compound  symmetry  system  method  remark  result
orthorhombic Mo3 S8 V1  Imm2  +1.5% uniaxial strain along [001], other dimensions held  GFN1-xTB (tight binding)  doubtful: it relaxed to a cell whose proportions differ from the given one's by over 8%  mean density of states in a window of roughly ±0.4 eV centred on EF 0.473 states/eV per atom; strain energy 1.566 meV per atom; longitudinal stress in uniaxial tension (+) or compression (−) 1.803 GPa
tetragonal Gd1 Ir2 K1 S6  P4/mmm  -  PET-OMat-S (machine-learned potential)  -  elastic constant C44 22.30 GPa; polycrystalline Poisson's ratio ν (Hill average) 0.362; longitudinal wave velocity of the polycrystalline aggregate 4.648 km s⁻¹; polycrystalline transverse sound velocity 2.162 km s⁻¹; Debye temperature from elastic constants 265.4 K
BaSb2O6  P-31m  -  GLLB-SC  -  me* 0.52 m_0
cubic O2 Ti1  Fd-3m  +2.4% biaxial strain in the (001) plane, other dimensions held  GFN1-xTB (tight binding)  -  strain energy 10.34 meV per atom; mean in-plane stress σ∥ (positive = tensile) 3.092 GPa
rhombohedral Ga1 N2 Sc1  R-3m  on the lattice of ScAlN2  GGA-PBEsol  -  me* 0.47 m_0
InBAsP  Pmm2  -  GGA-PBE  -  mean density of states in a window of roughly ±0.2 eV centred on EF 0.258 states/eV per atom; G_Hill 43.86 GPa; VRH Young's modulus 111.2 GPa
monoclinic Ge8 S3 Se2 Te3  C2/m  at 1.5 GPa  r²SCAN  -  V/N 23 Å³/atom
orthorhombic Eu2 In16 Ni7  Cmmm  -  PBE+U  -  V/N 21 Å³/atom
trigonal Hg1 Mg2 Te3  P3m1  -  PBE+D4  -  me* 0.07 m_0
orthorhombic Cd1 Mg1 O6 Sn2  Pmn2₁  +1.5% biaxial strain in the (001) plane  GGA-PBEsol  -  V/N 12 Å³/atom
orthorhombic ZnGeN2  Pna21  -2.4% biaxial strain in the (010) plane  GGA-PBE  -  longest N bond length in the first coordination shell 2.058 Å; strain perpendicular to the (010) plane 1.776 %
orthorhombic Al2 Ni1  Immm  -2.4% biaxial strain in the (001) plane, other dimensions held  GGA-PBEsol  -  softest optical mode frequency at q = 0 (negative if unstable) 233.1 1/cm
orthorhombic Mo1 O6 Te1  Pmn2₁  -  LAK  doubtful  mean density of states in a window of roughly ±0.4 eV centred on EF 0.140 states/eV per atom
V3Ga  Cmmm  -  SevenNet-0 (machine-learned potential)  -  formation energy -0.1 eV/atom
trigonal C2 Ga1 Ta1  P3m1  -  PET-OMAD-S (machine-learned potential)  -  formation energy 0.4 eV/atom
Ge7Sn  P3m1  -  GGA-PBE  -  V/N 25 Å³/atom